Calculated properties

Formula, Space group, Case, Functional, Remark, Ionization energy [eV]
Bi5SbSe3Te6, Cm, "isolated sheet, 1L", rVV10, doubtful, 5.6
TiMo4S8Se2, -, sheet, DFT (r2SCAN), doubtful, 5.9